BEEF-vdW gives HfSnSe2Te2 [Pm] a heat of formation of -0.6 eV atom⁻¹. SCAN predicts that Ag1 V3 [Cmmm] (remark: doubtful: it includes the strain energy of another functional's geometry) has a heat of formation of 0.1 eV atom⁻¹. MACE-MPA-0 (machine-learned potential) gives In1 Ni1 Ru1 Zr1 [F-43m] a heat of formation of -0.4 eV atom⁻¹. HSE06 predicts that Pt3 Rh1 [Pm-3m] (remark: doubtful: it includes the strain energy of another functional's geometry) has a heat of formation of 0.0 eV atom⁻¹. PET-OMat-S+D3(BJ) (machine-learned potential) predicts that ordered Rb₀.₅K₀.₅Br [Fm-3m] has a heat of formation of -2.0 eV atom⁻¹. WC gives Al2 N3 Sc1 [I-4m2] a heat of formation of -1.7 eV atom⁻¹. PBEsol gives Al2 B1 Ga4 Sb7 [R3m] a heat of formation of 0.0 eV atom⁻¹. r2SCAN+D3(BJ) predicts that Ag1 Ga3 P2 Se2 [P-4m2] (remark: doubtful: it includes the strain energy of another functional's geometry) has a heat of formation of -0.5 eV atom⁻¹. optB86b-vdW predicts that Cu1 Nb1 Rh2 [Fm-3m] has a heat of formation of -0.3 eV atom⁻¹. LDA gives ordered Sn₀.₂Si₀.₃Ge₀.₅ [R3m] a heat of formation of 0.1 eV atom⁻¹. N12 gives TiVPd2Si4 [P4/mmm] a heat of formation of -0.6 eV atom⁻¹. HSE06 predicts that Pd4GeSi [P4/mmm] has a heat of formation of -0.7 eV atom⁻¹. PBEsol predicts that Hg1 Mo1 N2 [P6₃mc] has a heat of formation of 0.0 eV atom⁻¹. LDA predicts that As4 Cd1 Ge1 In2 [I-42m] (remark: doubtful: it includes the strain energy of another functional's geometry) has a heat of formation of -0.1 eV atom⁻¹. HSE06 gives Be5 Zr1 [P6/mmm] a heat of formation of -0.3 eV atom⁻¹. MS-PBEl gives Au3 In2 Sb5 [R3m] (remark: doubtful: it includes the strain energy of another functional's geometry) a heat of formation of 0.0 eV atom⁻¹.